Calculated properties

Within optPBE-vdW, HfNiGa in I4mm is found to have an ab-plane ρ × λ of 8.485 10⁻¹⁶ Ω m² and a ρλ product along [001] of 11.90 10⁻¹⁶ Ω m².

HfTa2W3 in Amm2 was studied in TPSS, where its average DOS within approximately ±0.2 eV of the Fermi level equals 0.882 states/eV per atom.

Sc3AgZn3Si2 in No. 189 was studied in BEEF-vdW, where its atomic volume equals 17.4 Å3/atom.

Ag2TeI4 in No. 87 (+1.6% biaxial strain in the (100) plane, other dimensions held) was studied in GFN1-xTB (tight binding) (remark: without LO-TO splitting), where its ω_max(Γ) equals 170 1/cm.

Within N12, RuAl2 in No. 139 (+1.5% uniaxial strain along [001]) (remark: without LO-TO splitting) is found to have an ω_max(Γ) of 438 1/cm.

Within PBEsol, rock-salt MgSe in No. 225 (+5.4% shear strain between [110] and [001]) (remark: without LO-TO splitting) is found to have an ω_max(Γ) of 191 1/cm.

Within optB88-vdW, MgLaSn in No. 194 is found to have an average DOS within approximately ±0.2 eV of the Fermi level of 0.589 states/eV per atom.

Within r2SCAN, brookite TiO2 in No. 61 (remark: without LO-TO splitting) is found to have an ω_max(Γ) of 861 1/cm. Experimentally, TiO2 (rutile, P42/mnm) has a highest zone-centre phonon of 826 cm⁻¹ (Raman-active B2g mode).